Calculated properties

orthorhombic ErCrO3 was studied in r2SCAN+U, where its TN (without 4f moments) equals 61 K, its mean-field ordering temperature excluding 4f moments equals 86 K, its Curie-Weiss temperature ΘCW (4f moments not included) equals -89 K, its total magnon bandwidth W_mag equals 16 meV, its speed of the fastest magnons equals 5.4 km s⁻¹ and its spin-wave velocity along the slowest direction equals 4.3 km s⁻¹.